r²SCAN with HSE06's shift predicts that non-crystalline Zn0.67Mg0.25Ge0.08O1.08 (remark: a learned potential made the glass) has a refractive index at 633 nm of 1.937.